| Compound | Symmetry | Case | Functional | Remark | Effective activation energy at 300 °C of diffusion by the Co vacancy, formation plus migration [eV] | Effective activation energy at 300 °C of diffusion by the Si vacancy, formation plus migration [eV] | Effective activation energy at 300 °C of diffusion by the Co antisite-vacancy pair, formation plus migration [eV] | Effective activation energy at 300 °C of diffusion by the Si antisite-vacancy pair, formation plus migration [eV] | Effective activation energy at 300 °C of diffusion by the Co interstitial, formation plus migration [eV] | Effective activation energy at 300 °C of diffusion by the Si interstitial, formation plus migration [eV] |
|---|---|---|---|---|---|---|---|---|---|---|
| CoSi | P213, #198 | off-stoichiometric, +0.2 at.% Si | RPBE + dilute-defect thermodynamics | the same calculation in r2SCAN missed its lab check on diffusion in compounds | 3.05 | 3.60 | 6.98 | 4.35 | 6.42 | 5.37 |